Ge(111):H (1 H per top Ge), etch step (*Ge)SiHF2 + HF(g) → *GeH + SiHF3(g) (HF breaking the last Si-Ge back bond), 1.25 nm² cell by rev-vdW-DF2//r2SCAN+rVV10 (remark: not checked against measurements) => ΔE_ads prior to reaction (< 0 when bound) -0.23 eV, energy of reaction for infinitely separated reactants and products -1.13 eV, energy of reaction from infinitely separated reactants to surface-bound products prior to desorption -1.27 eV, E_des of the gaseous product 0.14 eV
gas-phase dissociation ZnCl2(NCMe) → ZnCl2 + MeCN, NCMe: acetonitrile by r2SCAN-D4//ωB97X-D3(BJ) (remark: not checked against measurements) => bond dissociation energy at 0 K 0.65 eV
bare Cu(111) vs. AlN(0001), surface Al atoms ¾ NH2-capped and ¼ NH3-capped, initial uptake of dichlorobis(cyclopentadienyl)hafnium with no inhibitor, precursor at 10 Pa by transition-state theory on rev-vdW-DF2//r2SCAN+rVV10 (no better than guessing on published processes) (remark: this method missed its lab check on sticking probabilities; first steps on ideal surfaces, not a film's selectivity; the limits are for a further step that takes 1 s or no time; this approach missed its lab check on selectivity; uptake on AlN may be too high; uptake on Cu(111) may be too high) => lower bound on log10(r_uptake on Cu(111) / r_uptake on AlN) at 150 °C 10.6, lower bound on log10(r_uptake on Cu(111) / r_uptake on AlN) at 250 °C 6.8, lower bound on log10(r_uptake on Cu(111) / r_uptake on AlN) at 350 °C 5.4, upper limit of log10 of the uptake rate on Cu(111) over that on AlN at 150 °C 17.5, upper limit of log10 of the uptake rate on Cu(111) over that on AlN at 250 °C 13.8, upper limit of log10 of the uptake rate on Cu(111) over that on AlN at 350 °C 11.4
Ga9 Lu3 Pd2 [Immm, no. 71], r2SCAN structure, axes a < b < c by r2SCAN + SOC => vF (Fermi-surface average) 6.36 ×10⁵ m/s
corundum (Al2O3), Mo interstitial, in its lowest form at each charge by DD-r2SCAN (remark: not checked against measurements) => one third of the trace of the isotropic elastic dipole tensor, Tr(P)/3, in the 0 charge state (positive if the defect expands the lattice) 30.1 eV
the gas-phase dissociative electron attachment e⁻ + AlMe2(OAc) → AlMe(OAc)⁻ + CH3 by PBE0-D3(BJ)//ωB97X-D3(BJ) (remark: not checked against measurements) => reaction threshold energy from thermochemistry at 0 K 2.77 eV
antipolar orthorhombic (Pbca) HfO2 with Gd on 12.5% of the cation sites and compensating vacancies on 3.12% of the O sites, stress-free, one quasi-random Hf28Gd4O62 cell by r²SCAN (remark: not checked against measurements) => minimum pseudocubic lattice parameter 5.065 Å, intermediate pseudocubic lattice parameter 5.133 Å, largest of the three pseudocubic cell lengths 5.265 Å
H-covered Si(001)-2×1 with rebonded SB steps, reaction Cl(g) + H* → HCl(g) (abstraction by a radical) at a surface Si atom that is rebonded to a step, 4.73 nm² cell by r2SCAN+rVV10 (remark: the path is probably at a poor site) => ΔE_ZPE of the overall reaction, from separated reactants to separated products -0.03 eV